{"compound": "amorphous phase of Y2O3", "system": "reaction Y-O + HCl → Y-Cl + H-O of one molecule with one Y-O bond, at one 2.27 Å bond picked for a low product, with the attacked Y bonded to 7 O, and the leaving O to 4 Y at angles of 93°, 123° and 133° to the bond, in the product", "method": "r2SCAN+rVV10", "remark": "a learned potential made the glass; other bonds change too; the molecule falls apart with no barrier; the attacked bond doesn't fully break", "atoms-in-molecules (AIM) charge on the Y undergoing attack [e]": 2.20, "q_Bader(leaving O) [e]": -1.41, "Bader effective charge of the Cl atom originating from the molecule [e]": -0.79, "net atomic charge of the transferred H from Bader analysis [e]": 0.60}